K2SnCd2Te4 (C2/m); LDA (remark: doubtful); hole effective mass m_h* harmonically averaged over directions: 0.492 m0